Simulation summary

Ni3InSnS2 (R-3m), neutral In vacancy, 28-atom cell
functional: SCAN
density of states within about 0.4 eV of the Fermi level: 0.441 states/eV per atom

intermetallic Ti₂Pt₉Pd (P4/mmm)
functional: DFT-LDA
density of states within about 0.4 eV of the Fermi level: 0.780 states/eV per atom

Y4Hf2AsP5 (C2/m)
functional: DFT (PBEsol)
density of states within about 0.4 eV of the Fermi level: 0.264 states/eV per atom
energy of mixing from Y2HfP3 and Y2HfAs3 in the P-3m1 structure: -1.995 meV/atom

Ti₅Te₄ (titanium telluride) (I4/m), Br dopant on a Te site, site fraction 1/12
functional: r2SCAN meta-GGA
density of states within about 0.4 eV of the Fermi level: 0.806 states/eV per atom

Ti5Al2CN2 (R-3m)
functional: HSE03
density of states within about 0.4 eV of the Fermi level: 0.371 states/eV per atom

intermetallic NiIn₃ (P4₂/mnm)
functional: r2SCAN meta-GGA
remark: doubtful: the average over energy may be far from the value at the Fermi level itself, and can even change the other way
density of states within about 0.4 eV of the Fermi level: 0.458 states/eV per atom

CaFe2Al3 (Cmcm)
functional: r2SCAN meta-GGA
density of states within about 0.4 eV of the Fermi level: 0.554 states/eV per atom
spin polarisation near the Fermi level: -23.05 %
largest spin moment on one atom: 2.199 μB

intermetallic Fe₂Pd₉Bi (P4/mmm), Cu dopant on a Pd site (site 2 of 4), site fraction 1/18
functional: DFT (PBEsol)
density of states within about 0.4 eV of the Fermi level: 0.849 states/eV per atom
spin polarisation near the Fermi level: -46.28 %
net spin moment of the cell: 17.52 μB
largest spin moment on one atom: 3.373 μB

intermetallic MgRh₂In (P4/mmm), neutral Mg-site vacancy, calculated in a cell of 32 atoms
functional: DFT (PBEsol)
density of states within about 0.4 eV of the Fermi level: 0.504 states/eV per atom

Sc₂S (scandium sulfide) (P4/nmm)
functional: DFT-LDA
density of states within about 0.4 eV of the Fermi level: 0.830 states/eV per atom

Nb₃Si₂ (niobium silicide) (P4/mbm), Ga dopant on a Nb site (4-fold site), site fraction 1/18
functional: DFT (PBEsol)
density of states within about 0.4 eV of the Fermi level: 0.514 states/eV per atom

intermetallic Ta₂Pd₁₈In₃Ga (I4/mmm)
functional: HSE03
density of states within about 0.4 eV of the Fermi level: 0.239 states/eV per atom